Simulation summary

Q: What does HSE06 give for a (010) thin film of AgAlTe₂ (about 9 Å thick ({110} on the underlying cubic axes))?
A: The computed direct gap Eg,dir is 1.324 eV.

Q: What does r²SCAN+rVV10 give for the (110) surface of Pb6S5Te (P2/m) (11.0 Å film)?
A: The computed direct gap Eg,dir is 1.052 eV.

Q: What does HISS give for the (110) surface of monoclinic AgP₃O₈ (C2/m) (8.2 Å film)?
A: The computed direct gap Eg,dir is 6.086 eV.

Q: What does LAK give for the (001) surface of rock-salt PbPo (6.6 Å film)?
A: The computed direct gap Eg,dir is 1.086 eV.